Computed values

CuCdHgAs2O8 (P1)
functional: HSE06
remark: doubtful: the cell and its end members may not have kept one structure
energy of mixing ΔE_mix (reference states: CuCd2As2O8 and CuHg2As2O8, both in space group P-1): 8.745 meV/atom